With r2SCAN, we obtain for the (010) surface of LiLa2ReO6 [P21/c] (ending in O over O) a Re magnetic moment (topmost sites, within atomic spheres) of 0.34 Bohr magnetons.
In experiments on TeO2 (P41212), the formation enthalpy is -77.1 kcal/mol, or -1.11 eV/atom (298 K). With r2SCAN, we obtain for α-TeO2 [P41212] a heat of formation of -1.06 eV/atom.
Calculations on the (100) surface plane of bismuth magnesium niobium oxide Bi6MgNb3O18 [P1, #1] (O-terminated, with Bi, O and NbO2 beneath, from the bulk band edges) with HSE06 yield an ionisation energy of 7.10 eV.
With DD-RSH-CAM, we obtain for H_i in magnesium cadmium sulfide Mg5CdS6 [C2/m, #12] a trap level E_t − E_v (+1/−1) of 2.91 eV and a trap depth E_c − E_t (+1/−1) of 0.77 eV.
With r2SCAN, we obtain for the (110) surface plane of calcium tantalum oxide Ca2Ta2O7 [C2/m, #12] (O-terminated, with O and Ca beneath) a specific surface energy of 0.87 J/m².
Calculations on La_Sr in strontium beryllium oxide SrBe3O4 [P-62c, #190] with r2SCAN with HSE06 band edges (remark: further charges may be stable) yield a no. of unpaired electrons for defect charge +1 of 0.00 and a no. of unpaired electrons for defect charge 0 of 1.
With HSE06, we obtain for the (001) surface of B2AsP [P-4m2] (ending in half a plane of As over B, from the bulk band edges) an ionisation energy of 5.74 eV.
With HSE06, we obtain for v_Pr in cesium praseodymium sulfide CsPrS2 [R-3m, #166] (remark: further charges may be stable; 4f levels left out) a trap level E_t − E_v (+3/+1) of 0.71 eV, a trap depth E_c − E_t (+3/+1) of 2.29 eV, a trap level E_t − E_v (+1/−1) of 1.38 eV, a trap depth E_c − E_t (+1/−1) of 1.62 eV, a trap level E_t − E_v (−1/−3) of 1.49 eV and a trap depth E_c − E_t (−1/−3) of 1.52 eV.
Calculations on Mg_In in InAsSe3 [C2/m, #12] with r2SCAN+rVV10 with HSE06 band edges (remark: further charges may be stable) yield an E_ZPL (electron capture, initial charge 0) of 0.58 eV, a relaxation energy for electron capture in charge state 0 of 0.47 eV, an average phonon energy for electron capture in charge state 0 of 20 meV, a S (Huang–Rhys, lower bound) for e⁻ capture at q = 0 of 23.7 and a classical CC-diagram barrier to nonradiative electron trapping by a defect of charge 0 of 0.01 eV.
Calculations on vanadium at the Sn position in Mg2SnSiAs4 [I-4, #82] with r2SCAN+rVV10 with HSE06 band edges yield a PL FWHM (300 K, electron capture, initial charge 0) of 0.24 eV.
Calculations on the (101) surface of InGaSb2 [I-42d] (ending in half a plane of Sb over In) with r2SCAN+rVV10 yield a mean of the two principal surface stresses (tension positive) of 1.2 N/m.
With r2SCAN+U, we obtain for SrAg2MnV2O8(110) surface [C2/c, #15] (terminated by O (out of AgVO2), with O, AgO, V, AgVO (out of AgVO2) and O beneath) a Mn magnetic moment (topmost sites, within atomic spheres) of 4.07 Bohr magnetons.